## clean Ru(0001), band of the bend of CH bonded to two C and N (the higher in wavenumber of 2 such; 2 modes per cell) at the reacting site after the step SiH3(NiPr2) → SiH3* + NiPr2*, 1.0 nm² cell
r2SCAN+rVV10 results
remark: such values missed their lab check in r2SCAN+rVV10; the product may have lower forms
lowest harmonic normal-mode frequency within the band: 1331 cm⁻¹
highest harmonic normal-mode frequency within the band: 1338 cm⁻¹